Simulation summary

- wurtzite aluminium nitride in P63mc, No. 186, Ga substituting for Al, neutral charge state: r²SCAN d_Ga–N (3 nearest N) 1.94 angstrom, Ga–N bond-stretching force constant (3 nearest N neighbours) 8.6 eV/Å², interatomic distance r(Ga–N) to the 4th closest N atom 1.95 angstrom, k_stretch(Ga–N) for the 4th nearest N 7.7 eV/Å²
- wurtzite GaN in P63mc: HSE d_Ga–N (3 nearest N) 1.94 angstrom, Ga–N bond-stretching force constant (3 nearest N neighbours) 8.1 eV/Å², interatomic distance r(Ga–N) to the 4th closest N atom 1.95 angstrom, k_stretch(Ga–N) for the 4th nearest N 7.6 eV/Å²
- wurtzite InN in P63mc, Ga on In's site, neutral: HSE nearest-neighbor Ga–N distance 1.99 angstrom, radial force constant of the shortest Ga–N pair 5.6 eV/Å², d(Ga–N) for the 2nd–4th nearest N atoms 2.00 angstrom, bond-stretching force constant between gallium and each of its 2nd to 4th closest nitrogen atoms 5.1 eV/Å²